Sr-site-substituted SrTiO₃ in the perovskite structure (2 Pb per 8 f.u.) (one stress-free SQS supercell, Pm symmetry, apc ≤ bpc ≤ cpc) was studied in r2SCAN+rVV10 (remark: this method missed its lab check; the cell is polar, so this may be a frozen ferroelectric's response; omits the quantum motion that keeps real SrTiO3 non-polar), where its soft TO mode frequency for E ∥ a equals 27 cm^-1, its frequency of the soft mode polarized along b equals 41 cm^-1, its soft-mode frequency (E ∥ c) equals 41 cm^-1, its relative contribution of the soft mode to the lattice dielectric constant along a equals 0.65, its ratio of the soft-mode dielectric strength to the ionic permittivity along b equals 0.21 and its fractional soft-mode contribution to ε_ion along c equals 0.30.

Within PBEsol, V/N co-substituted rutile TiO₂ (1 Ti-site V and 1 O-site N per 16 f.u.) (space group Cm, lowest-energy configuration sampled, fully relaxed at zero pressure, a ≤ b in the parent rutile frame) (remark: the same calculation in r2SCAN+rVV10 missed its lab check; the cell is polar, so this may be a frozen ferroelectric's response; undoped rutile TiO2 comes out much too soft) is found to have a soft TO mode frequency for E ∥ a of 63 cm^-1, a frequency of the soft mode polarized along b of 63 cm^-1, a soft-mode frequency (E ∥ c) of 91 cm^-1, a relative contribution of the soft mode to the lattice dielectric constant along a of 0.21, a ratio of the soft-mode dielectric strength to the ionic permittivity along b of 0.21 and a fractional soft-mode contribution to ε_ion along c of 0.18.